Calculations on a neutral Se vacancy (7-fold site) in Cs2SrPb2Se4 (C2/m) (27-atom cell) with HISS+SOC (remark: doubtful) yield a calculated widest DOS gap near the Fermi level EF of 0.881 eV.

Calculations on Pt5Ag (P4/mmm) with GGA-PBEsol yield a formation energy of 0.01 eV/atom.

With HSE, we obtain for SnF₃ (Fm3̄m) a calculated lowest direct band-gap energy E_dir of 4.906 eV.

Calculations on Fe7GaN2 (Fm-3m) with HSE yield a largest atomic spin magnetic moment of 3.214 Bohr magnetons.

Calculations on neutral carbon in an interstitial position (Cᵢ) in Al₃Zr₂Hf₂ (Cmmm) (28-atom cell, from the pure elements) with LAK (remark: doubtful: it includes the strain energy of another functional's geometry) yield a defect formation enthalpy ΔHf of 1.65 eV.

Calculations on AuBa₂ (Fd3̄m) with GGA-PBEsol yield a K0 of 13 GPa.

With MEAM (force field), we obtain for Cu₈Co (I4/mmm) a V/N of 11.8 Å³ per atom.

With r2SCAN+rVV10, we obtain for Sb substituting for Si (next to 1 Al and 6 Mn) in Mn3Al2Si3 (P-1) (1 in 12) (remark: doubtful) a total magnetization of the cell of 10.98 Bohr magnetons.

With BEEF-vdW, we obtain for antimony on the bismuth site (Sb_Bi) in A15 BiNb₃ (1 in 8) a DOS within ~0.4 eV of EF of 0.695 states/eV per atom.

Calculations on ScYC₃N₆ (Cm) with OFR2 yield a calculated band gap Eg of 2.08 eV.

With GGA-PBEsol, we obtain for the (010) surface of Cu2HfS3 (P21/m) (3.6 Å film) an electron affinity (EA) of 4.27 eV.

With HSE, we obtain for a neutral O interstitial in InGaF6 (P-31c) (48-atom cell) a calculated widest DOS gap near the Fermi level EF of 5.172 eV and a calculated energy gap between occupied and unoccupied states of 5.172 eV.

Calculations on PbCs₄Ge₃Sb₄ (Cm) with GGA-PBEsol (remark: doubtful: the gap is so narrow that the bands may be inverted) yield a harmonic average of the effective mass of holes over crystal directions of 0.194 m_e.

Calculations on Ga₂ZnMn₅ (I4/mmm) with r²SCAN (remark: doubtful) yield an elastic stiffness coefficient c44 of 82.83 GPa, a Poisson's ratio (Hill) of 0.234, a longitudinal sound speed in the polycrystalline material of 4.810 km/s, a transverse sound velocity vt of the polycrystalline aggregate of 2.836 km/s and an elastic Debye temperature θD of 386.7 K.

Calculations on BaPdZn2 (Cmcm) with OFR2 yield a DOS within ~0.4 eV of EF of 0.490 states/eV per atom.

Calculations on boron on the carbon site (B_C) in Ge₃SiC (C2/m) (1 in 6) with r²SCAN yield a unit-cell parameter a of 12.08 Å, a b-axis lattice constant of 3.645 Å, a c lattice constant of 9.129 Å, a ⟨dNN⟩ at the dopant site of 1.619 Å and a relative change in mean atomic volume of 0.474 %.